Computed values

S2 Ta1, 2D form, bilayer, parallel stacking, S over S
functional: PBE+D3(BJ)
density of states within about 0.2 eV of the Fermi level: 0.747 states/eV per atom
binding energy of the two layers: 0.366 J/m²

Cr2 S2 Se1, 2D form, two monolayers stacked with a 180° twist, sulfur above chromium
functional: r²SCAN
density of states within about 0.2 eV of the Fermi level: 0.474 states/eV per atom
spin polarisation near the Fermi level: 92.97 %
largest spin moment on one atom: 2.877 μB

Se1 Sn1 Te1, 2D form, two monolayers in the same orientation, tellurium above selenium
functional: LDA (VWN)
density of states within about 0.2 eV of the Fermi level: 0.439 states/eV per atom

Co1 I2, 2D form, bilayer, parallel stacking, I over I
functional: rev-vdW-DF2
density of states within about 0.2 eV of the Fermi level: 0.830 states/eV per atom
spin polarisation near the Fermi level: 98.62 %
largest spin moment on one atom: 0.899 μB
binding energy of the two layers: 0.202 J/m²

Hf1 Se1 Te1, 2D form, bilayer, parallel stacking, Te over Te
functional: PBE+D3(BJ)
density of states within about 0.2 eV of the Fermi level: 0.217 states/eV per atom
binding energy of the two layers: 0.442 J/m²

Au1 In1 Se2, 2D form, two monolayers in the same orientation, gold above selenium
functional: PBE+D3(BJ)
density of states within about 0.2 eV of the Fermi level: 0.158 states/eV per atom
binding energy of the two layers: 0.354 J/m²

Nb1 Se2, 2D form, bilayer, parallel stacking, Se over Se
functional: SCAN
density of states within about 0.2 eV of the Fermi level: 0.857 states/eV per atom